An Al-for-Hf substitution in monoclinic hafnium oxide in P2<sub>1</sub>/c, monoclinic (net magnetization 1 μB (q = 0), 0 μB (q = -1)) was studied in DD-r2SCAN (remark: the same atoms are lower as another defect; the host also self-traps holes; such values missed their lab check), where its Franck-Condon photoionization energy for hole release from charge 0 equals 2.88 eV.
Within HSE06 hybrid DFT, F on C's site next to a vacancy of Si in 4H-SiC in P63mc (on the hexagonal site of C and the quasi-cubic site of Si, net spin 0 μB at charge -1 and 1 μB at charge -2, in a metastable form at charge -2) (remark: such energies were too low in their lab check) is found to have a vertical electron photoionization energy of the defect in charge state -2 of 1.07 eV and a vertical PL energy, valence band hole captured by the defect at q = -2 of 2.07 eV.
A Pt-for-Ga substitution in wurtzite gallium nitride (net magnetization 2 μB (q = -1), 1 μB (q = -2)) was studied in DD-r2SCAN (remark: such values missed their lab check), where its vertical electron photoionization energy of the defect in charge state -2 equals 1.23 eV and its vertical PL energy, valence band hole captured by the defect at q = -2 equals 2.46 eV.
Within HSE06 hybrid DFT, a Mg-for-Zn substitution complexed with a vacant O site in IGZO in P2/m, monoclinic (ordered cation arrangement, O site bonded to 3 In and 1 Zn at 2.12 Å on average, net magnetization 0 μB (q = +2), 1 μB (q = +1)) (remark: one charge is never the lowest (negative U); the pair isn't bound at some charges; such energies were too low in their lab check) is found to have a vertical electron photoionization energy of the defect in charge state +1 of 1.43 eV and a vertical PL energy, valence band hole captured by the defect at q = +1 of 1.59 eV.
Within r2SCAN meta-GGA, Ir on Si's site in beta-Si3N4 in P63/m (net spin 1 μB at charge -4 and 0 μB at charge -5) (remark: an unsure charge correction; such energies were too low in their lab check) is found to have a vertical electron photoionization energy of the defect in charge state -5 of 0.93 eV and a vertical PL energy, valence band hole captured by the defect at q = -5 of 4.05 eV.
Within HSE06 hybrid DFT, a Co interstitial in alpha-alumina in R-3c, rhombohedral (net magnetization 2 μB (q = +1), 1 μB (q = 0)) (remark: one charge is never the lowest (negative U); such energies were too low in their lab check) is found to have a vertical electron photoionization energy of the defect in charge state 0 of 3.21 eV and a vertical PL energy, valence band hole captured by the defect at q = 0 of 4.91 eV.
Within HISS, a Pt-for-Si substitution in quartz (silica) in P3<sub>2</sub>21, trigonal (net magnetization 1 μB (q = -3), 0 μB (q = -4)) (remark: one charge is never the lowest (negative U); an unsure charge correction; such values missed their lab check) is found to have a vertical electron photoionization energy of the defect in charge state -4 of 2.54 eV and a vertical PL energy, valence band hole captured by the defect at q = -4 of 6.44 eV.
Within HSE06 hybrid DFT, a C-for-O substitution in beta-gallium oxide in C2/m, monoclinic (3-fold Ga-coordinated O site, mean distance 1.87 Å, total magnetic moment 1 μB for q = +5 and 0 μB for q = +4) (remark: it has rearranged away from the named sites; the same atoms are lower as another defect; an unsure charge correction; the host also self-traps holes; such energies were too low in their lab check) is found to have a Franck-Condon photoionization energy for hole release from charge +5 of 2.81 eV.